Simulation summary

When the (110) face of Bi₂Ni (Pa3̄, No. 205) (film thickness 6.9 Å) is calculated with PBEsol, the theoretical band gap is 0.00 eV.